Task: estimate the transition-state theory on optB88-vdW//r2SCAN+rVV10 result for the reaction Hf(NMe2)4 → Hf(NMe2)3* + NMe2* (Hf(NMe2)4 = tetrakis(dimethylamido)hafnium) on bare amorphous HfO₂ surface (10 Pa gas pressure, 1.19 nm² cell) (remark: r2SCAN+rVV10 missed its lab check on sticking probabilities; one patch of a glass that a learned potential made; other bonds change too).
Answer: log kb (base 10, backward reaction, s⁻¹) at 250 °C 2.7 and log10 of the reactive sticking probability at 250 °C 0.0